## tetragonal RuIrGeSi in P4mm, No. 99, (110) slab, 10.3 Å film
r2SCAN results
electronic DOS in a window of about ±0.2 eV centered on the Fermi energy: 0.454 states/eV per atom

## monoclinic Zr2Nb3C2N3 in Cm, No. 8
MACE-MPA-0 (machine-learned potential) results
E_form: -1.05 eV atom⁻¹